Crystal & Symmetry & System & Method & Remark & Result \\
\hline
silicon carbodiimide nitride & Aea2 & Zn at an interstitial site (Zn_i) & r²SCAN with HSE06 band edges & a lower state may be missing; the host's gap may be too narrow & trap level Et − Ev (2+/0) 2.65 eV; trap depth Ec − Et (2+/0) 3.12 eV \\
monoclinic HfO2 & P21/c & Cu on Hf's site, net spin 1 μB at charge 0 and 2 μB at charge -1, in a metastable form at charge -1 & HISS & the same atoms are lower as another defect; this method missed its lab check & trap level Et − Ev (0/1−) 1.50 eV; trap depth Ec − Et (0/1−) 5.08 eV \\
tellurobismuthite (bismuth telluride) & - & B at the Te position (B_Te), occupying the 6c position, with site-to-neighbor distances to 3 Bi and 2 Te averaging 3.36 Å & r²SCAN+rVV10 with HSE06 band edges & spin-orbit coupling matters here, and is left out; a charge may not be stable; this method missed its lab check & trap level Et − Ev (1−/2−) 0.63 eV; trap depth Ec − Et (1−/2−) 0.21 eV \\
C on Se's site in free-standing monolayer 1T-HfSe2 & - & - & r²SCAN+rVV10 with spin–orbit coupling & such values missed their lab check & trap level Et − Ev (2+/1+) -0.51 eV; trap depth Ec − Et (2+/1+) 1.29 eV; ε(+2/+1) vs. vacuum -6.23 eV \\